Calculated properties

* ZrNbC2 [R-3m]: LDA density of states within about 0.2 eV of the Fermi level 0.313 states/eV per atom, mean Fermi velocity 6.339 10⁵ m/s
* FeCo$_3$ [Pmmm]: WC density of states within about 0.2 eV of the Fermi level 0.966 states/eV per atom, mean Fermi velocity 3.151 10⁵ m/s, spin polarisation near the Fermi level -61.22 %, largest spin moment on one atom 2.545 μB
* WMoCo$_6$ [P-6m2], (0001) plane strained biaxially by -0.5%: LDA density of states within about 0.2 eV of the Fermi level 0.988 states/eV per atom, spin polarisation near the Fermi level 0.34 %, largest spin moment on one atom 0.161 μB
* Bi2AuAlSe5 [P3m1], on the lattice of Y2AuAlSe5: PBEsol (remark: doubtful) density of states within about 0.2 eV of the Fermi level 0.144 states/eV per atom
* GeSi4C4Sn [P3m1], -0.75% biaxial strain in the (0001) plane: rev-vdW-DF2 (remark: doubtful) density of states within about 0.2 eV of the Fermi level 0.186 states/eV per atom
* TaWN$_2$ [P3m1], (0001) plane strained biaxially by +1.5%: PBE density of states within about 0.2 eV of the Fermi level 0.720 states/eV per atom, mean Fermi velocity 2.886 10⁵ m/s, energy relative to the unstrained cell 4.486 meV/atom, mean in-plane stress, positive in tension 3.828 GPa
* rock-salt scandium monosulphide [Fm-3m]: LDA density of states within about 0.2 eV of the Fermi level 0.479 states/eV per atom, mean Fermi velocity 7.839 10⁵ m/s
* GaAlBi2 [R3m]: PBE+D3 (remark: doubtful) density of states within about 0.2 eV of the Fermi level 0.051 states/eV per atom
* SrCaVO4 [I4mm], -0.8% uniaxial strain along [001]: revPBE density of states within about 0.2 eV of the Fermi level 0.321 states/eV per atom, spin polarisation near the Fermi level 84.09 %, largest spin moment on one atom 0.763 μB
* HfVN$_2$ [P4/mmm]: WC density of states within about 0.2 eV of the Fermi level 0.706 states/eV per atom, mean Fermi velocity 4.106 10⁵ m/s
* Nb2TaRe [P2/m]: BLYP density of states within about 0.2 eV of the Fermi level 0.647 states/eV per atom, mean Fermi velocity 6.034 10⁵ m/s
* Ni6GaSi2 [P-62m]: WC density of states within about 0.2 eV of the Fermi level 0.564 states/eV per atom
* L11 NiCu [R-3m]: LAK (remark: doubtful) density of states within about 0.2 eV of the Fermi level 0.712 states/eV per atom, spin polarisation near the Fermi level -58.34 %, largest spin moment on one atom 0.612 μB
* VAl$_2$ [P6/mmm]: revPBE density of states within about 0.2 eV of the Fermi level 0.978 states/eV per atom, mean Fermi velocity 2.285 10⁵ m/s
* Ti [Im-3m], at 5 GPa: LDA density of states within about 0.2 eV of the Fermi level 1.902 states/eV per atom, mean Fermi velocity 3.465 10⁵ m/s
* Ag3In4 [I4/mmm], +1.5% uniaxial strain along [001]: r2SCAN density of states within about 0.2 eV of the Fermi level 0.351 states/eV per atom, energy relative to the unstrained cell 0.273 meV/atom, uniaxial stress, positive in tension 0.172 GPa